DFT results

Calculations on a Ga atom (bonded to 3 C, and to 3 W of the surface) of intact adsorbed GaMe3 on clean W(110) surface (surface coverage 0.88 nm⁻²) with r2SCAN+rVV10 (remark: at best metastable, as a reacted form is lower) yield a d_min(Ga–C) of 1.98 Å, a longest Ga–C bond length of 2.12 Å, a shortest Ga–W_surf bond distance of 2.72 Å, a max. Ga-W bond length (adsorbate-substrate) of 2.75 Å and a vertical distance above the highest heavy atom of the adsorbate-free surface of 2.2 Å.